According to HSE12s, Au₇Cu [#69] has a computed band gap of 0.00 eV.
According to PBEsol+SOC, KAgRuCl6 [P312] has a largest spin moment on one atom of 1.227 μB and a largest orbital moment on one atom, in size of 0.140 μB.
According to SevenNet-0 (machine-learned potential), MgSc2GeO6 [P-6m2] has an energy of formation of -2.73 eV per atom.
According to optPBE-vdW, Cr₃Ti₄ [#139] has a density of states within about 0.2 eV of the Fermi level of 1.626 states/eV per atom.